Pt2RhSb in P4/mmm, (001) surface, ending in 2 Pt over RhSb / DFT-r2SCAN / work function 5.33 eV
HgIn4As4Se (0001) surface in R3m, #160, As termination above In, As, In, As, In and As / r2SCAN+rVV10 / work function 5.64 eV
TiCrAs2 in P-3m1, (0001) surface, ending in 2 Cr over As / DFT-r2SCAN / work function 4.05 eV
W3Si4 (110) surface in I4/mmm, #139, W3Si4 termination above W3Si4 / DFT-r2SCAN / work function 4.42 eV
La2Au4Zn3Al (100) surface in P-4m2, #115, LaAu2ZnAl termination above LaAu2Zn2 / DFT-r2SCAN / work function 4.02 eV
antifluorite dirhodium phosphide (100) surface, 2 Rh termination above P / DFT-r2SCAN / work function 4.66 eV
Zr3O in P6322, (11-21) surface, ending in 3 Zr over O / DFT-r2SCAN / work function 3.79 eV
PrAlGe (001) surface in I41md, #109, Ge termination above Pr / DFT-r2SCAN / work function 4.78 eV
Ca2Pt2Ag (101) surface in Immm, #71, a half layer of Ag termination above Ca / DFT-r2SCAN / work function 3.07 eV
GdCu2O4 in C2/c, (11-1) surface, ending in O over GdO / DFT-r2SCAN / work function 4.49 eV
SrSbAs (100) surface in P21/m, #11, Sr termination above Sb / r2SCAN+rVV10 / work function 2.66 eV
AlB2-type ZrB2 in P6/mmm, (10-10) surface, ending in half a plane of Zr over B / DFT-r2SCAN / work function 3.13 eV; vs experiment: ZrB2 (P6/mmm): work function = 3.67 eV (extrapolated to 0 K; increases linearly with temperature, thermionic emission)
Nb4O5 (100) surface in P42/nmc, #137, NbO2 termination above Nb2O / DFT-r2SCAN / work function 4.11 eV
La2MgPd2 (110) surface in P4/mbm, #127, Pd termination above La2Pd2 / DFT-r2SCAN / work function 3.75 eV
Ba2LuO4 (101) surface in I4/mmm, #139, Ba termination above O / DFT-r2SCAN / work function 2.54 eV
Sc5Ge3 in P63/mcm, (0001) surface, ending in 2 Sc over Sc3Ge3 / DFT-r2SCAN / work function 2.34 eV
Sc6InS4 (001) surface in Cmcm, #63, S termination above Sc / DFT-r2SCAN / work function 4.50 eV
CaPtSi3 (001) surface in I4mm, #107, a half layer of Ca termination above Pt / DFT-r2SCAN / work function 2.66 eV
Pd4Si (001) surface in Cmmm, #65, Pd2Si termination above 2 Pd / DFT-r2SCAN / work function 5.12 eV
Ir4ZnB3 in Pmmm, (010) surface, ending in half a plane of Ir2B over Ir2ZnB2 / DFT-r2SCAN / work function 4.86 eV
HfRh3 (110) surface in Pm-3m, #221, 2 Rh termination above HfRh / DFT-r2SCAN / work function 4.37 eV
B2 ScRu in Pm-3m, (111) surface, ending in Ru over Sc / DFT-r2SCAN / work function 4.27 eV
Sc2Ni2Sn (100) surface in P4/mbm, #127, Sc termination above Ni / DFT-r2SCAN / work function 3.32 eV
Zr5Te4 (110) surface in I4/m, #87, Te termination above Zr / DFT-r2SCAN / work function 3.57 eV
La5Sb3Br in P63/mcm, (10-11) surface, ending in Br over La / r2SCAN+rVV10 / work function 3.04 eV
Ga4Al5 in Cmmm, (110) surface, ending in GaAl2 over Ga / DFT-r2SCAN / work function 4.05 eV
CeErS3 (001) surface in P21/m, #11, Ce termination above S / DFT-r2SCAN / work function 3.61 eV
Sr2As (101) surface in I4/mmm, #139, Sr termination above As / r2SCAN+rVV10 / work function 2.62 eV
YbFe2Ge2 (101) surface in I4/mmm, #139, Fe termination above Ge / DFT-r2SCAN / work function 4.48 eV
cubic Laves phase TaCr2 (111) surface, 3 Cr termination above Ta / DFT-r2SCAN / work function 5.06 eV
Y5Tl3 (0001) surface in P63/mcm, #193, a half layer of Y termination above Y3Tl3 / DFT-r2SCAN / work function 3.02 eV
ZnB9N in R-3m, (0001) surface, ending in Zn over 3 B / DFT-r2SCAN / work function 4.74 eV